{"formula": "wurtzite AlN", "sg": "P6₃mc, hexagonal", "case": "point defect Cr_Al, charge -1, spin 2, about C3v symmetry, nucleus: Al with 4 N at 1.86 to 1.91 Å, 3.08 Å from the atom with the most spin, mean of 3 alike", "xc": "DD-PBE0 on HSE06 geometries", "aluminum-27 nuclear quadrupole coupling eQV_zz/h [MHz]": -3.90, "Voronoi spin population of the atom [electrons]": 0.010}
{"formula": "corundum (Al₂O₃)", "case": "Mg_Al–Ga_Al pair, charge 0, spin 1/2, about C1 symmetry, nucleus: Al with 6 O at 1.83 to 2.01 Å, 1.84 Å from the atom with the most spin", "xc": "HSE06", "aluminum-27 nuclear quadrupole coupling eQV_zz/h [MHz]": 2.91, "electric field gradient asymmetry parameter": 0.79, "Voronoi spin population of the atom [electrons]": -0.008, "s-orbital spin population in the atom's PAW sphere [electrons]": -0.003, "net p-electron spin within the atom's projector augmented-wave sphere [electrons]": -0.005, "d contribution to the site's PAW-sphere spin magnetisation [electrons]": -0.002}